Calculated properties

r2SCAN run on monoclinic Zn3NaKO4 in Cm (remark: doubtful) finished: harmonic average of the effective mass of holes over crystal directions = 1.292 m_e
PBEsol run on tetragonal GaBa2O3Br in P4/nmm, at 6 GPa finished: harmonic average of the effective mass of holes over crystal directions = 2.181 m_e